{"formula": "Ag2KSbSe4", "sg": "#121", "case": "(100)-oriented surface, thickness t = 10.5 Å", "xc": "HSE06", "valence band maximum below the vacuum level [eV]": 5.6}
{"formula": "Al2CuAg2", "sg": "#166", "xc": "r2SCAN+rVV10", "DOS within ~0.2 eV of EF [states/eV per atom]": 0.279}
{"formula": "InAl4PSb4", "sg": "I-4", "xc": "WC", "remark": "doubtful: it includes the strain energy of another functional's geometry", "ΔHf [eV per atom]": -0.2}
{"formula": "Bi3Eu5", "sg": "#193", "case": "point defect K_Eu (8-fold site), sublattice concentration 1/20", "xc": "r2SCAN", "DOS within ~0.4 eV of EF [states/eV per atom]": 3.572, "degree of spin polarisation around EF [%]": 99.41, "net magnetic moment of the simulation cell (spin only) [μ_B]": 136, "maximum atom-resolved spin moment [μ_B]": 7.034}
{"formula": "Al4CuCo2", "sg": "#139", "case": "(110)-oriented surface, thickness t = 9.8 Å", "xc": "MACE-MPA-0 (machine-learned potential)", "surface energy σ [J/m²]": 1.4}
{"formula": "Pd3VTi4", "sg": "#123", "case": "(110)-oriented surface, thickness t = 4.1 Å", "xc": "r2SCAN", "net magnetic moment μ [μB per atom]": 0.4}
{"formula": "SnPt2Ca2", "sg": "#12", "xc": "rMS-RPBEl", "DOS within ~0.4 eV of EF [states/eV per atom]": 0.448}
{"formula": "Co4PdPt2Mn2", "sg": "C2/m", "xc": "HSE06", "DOS within ~0.4 eV of EF [states/eV per atom]": 0.318, "degree of spin polarisation around EF [%]": -35.29, "maximum atom-resolved spin moment [μ_B]": 3.988}
{"formula": "CrPbCs2Cl6", "sg": "#87", "xc": "PBEsol", "DOS within ~0.4 eV of EF [states/eV per atom]": 0.205, "degree of spin polarisation around EF [%]": 100, "maximum atom-resolved spin moment [μ_B]": 3.437}
{"formula": "Zn2Cd2La4Sb3PO4", "sg": "#42", "xc": "PBEsol", "mixing energy relative to La2CdZnSb2O2 and La2CdZnP2O2 in the P-4m2 structure [meV atom⁻¹]": 11.44}
{"formula": "Zn2NiSc3", "sg": "#123", "case": "(110)-oriented surface, thickness t = 6.8 Å", "xc": "HISS", "remark": "doubtful: it includes the strain energy of another functional's geometry", "surface energy σ [J/m²]": 1.5}
{"formula": "rhombohedral NbLiO3", "sg": "#161", "case": "point defect Te_Nb, doped with 25% tellurium", "xc": "HSE06", "remark": "doubtful", "net magnetic moment of the simulation cell (spin only) [μ_B]": 1}